Calculated properties

According to rSCAN, an ultrathin sheet of 1T-titanium diselenide (1L nanosheet) has a work function Φ of 5.5 eV.
At the DFT-PBE level, the (110) facet of tetragonal Pd2BC2 (I4/mmm, #139) (8.2-Å-thick slab) shows a work function Φ of 5.0 eV.
At the DFT-PBEsol level, the (10-10) facet of rhombohedral TaCu (R-3m, #166) (4.0-Å-thick slab) shows a work function Φ of 4.3 eV.
At the DFT-PBE level, the (100) facet of beta-nickel diarsenide (11.8-Å-thick slab) shows a work function Φ of 4.7 eV.
At the DFT-PBEsol level, the (100) facet of orthorhombic Si2CGe (Pmn2_1, #31) (5.0-Å-thick slab) shows a work function Φ of 4.8 eV.
At the DFT (LDA) level, the Zn(In) defect in a sheet of InTe (indium monotelluride) (on 1 of 18 sublattice sites) (remark: doubtful) shows a work function Φ of 5.2 eV.
In the lab, the (100) surface of Sn (I41/amd) shows a work function of 4.4 eV ((100) face). According to DFT-PBE, the (100) facet of β-tin (I4_1/amd, #141) (5.9-Å-thick slab) has a work function Φ of 3.9 eV.
According to DFT (LDA), the (110) facet of tetragonal TiMo4 (I4/m, #87) (10.0-Å-thick slab) has a work function Φ of 3.7 eV.